DFT results

According to r2SCAN+rVV10, antipolar orthorhombic (Pbca) Hf0.5Zr0.5O2 co-doped with 6.25 cat.% Sc and 3.12 cat.% W (no applied stress, one SQS realization with cell contents Zr15Hf14Sc2WO64) has an effective coordination number of tungsten of 6.6, an average bond length of W of 1.983 Å, an effective coordination number of oxygen of 3.4 and an average bond length of O of 2.130 Å. According to r2SCAN+rVV10, polar orthorhombic (Pca21) Hf0.5Zr0.5O2 with Ca on 3.12% of the cation sites and W on 3.12% of the cation sites (stress-free, one quasi-random Hf15Zr15CaWO64 cell) has an effective coordination number of tungsten of 6.3, an average bond length of W of 1.971 Å, an effective coordination number of oxygen of 3.3 and an average bond length of O of 2.128 Å. At the r2SCAN+rVV10 level, anatase TiO2 with 2 Ti replaced by W and 1 Ti vacancy per 16 f.u. (most favorable arrangement found, C2 symmetry, no external stress) (remark: not checked against measurements) shows a W effective coordination number of 5.1, a max. W displacement from ideal site of 0.23 Å and a max. O displacement from ideal site of 0.35 Å.